Simulation summary

crystal, space group, method, result
MgTaNi2, P4/mmm, r²SCAN, density of states at the Fermi level with spin-orbit coupling 0.67 per eV per atom; cohesive energy per atom with spin-orbit coupling (SOC) 4.73 eV atom⁻¹
orthorhombic GeInSr2Te5, Cmc21, r²SCAN+rVV10, density of states at the Fermi level with spin-orbit coupling 0.28 per eV per atom
triclinic Cl8CsH2Te, P-1, r²SCAN+rVV10, density of states at the Fermi level with spin-orbit coupling 0.70 per eV per atom
Pt2PTe2, P63/mmc, r²SCAN+rVV10, density of states at the Fermi level with spin-orbit coupling 0.50 per eV per atom
hexagonal La10Sb3Si3, P-62m, r²SCAN, density of states at the Fermi level with spin-orbit coupling 0.70 per eV per atom
Ac2BiI2, R-3m, r²SCAN+rVV10, density of states at the Fermi level with spin-orbit coupling 0.34 per eV per atom
orthorhombic HfMnS4Zn, Imma, r²SCAN, density of states at the Fermi level with spin-orbit coupling 0.04 per eV per atom; cohesive energy per atom with spin-orbit coupling (SOC) 4.53 eV atom⁻¹
orthorhombic CoSn6Y2, Cmmm, r²SCAN, density of states at the Fermi level with spin-orbit coupling 0.40 per eV per atom
Rh2Pt4Sb, C2/m, r²SCAN, density of states at the Fermi level with spin-orbit coupling 0.99 per eV per atom
orthorhombic AlGaPt4Sc2, Amm2, r²SCAN, density of states at the Fermi level with spin-orbit coupling 0.50 per eV per atom
orthorhombic Ni2PtSc6, Immm, r²SCAN, density of states at the Fermi level with spin-orbit coupling 0.93 per eV per atom; cohesive energy per atom with spin-orbit coupling (SOC) 4.81 eV atom⁻¹
monoclinic Hf2Te3, C2/m, r²SCAN+rVV10, density of states at the Fermi level with spin-orbit coupling 0.39 per eV per atom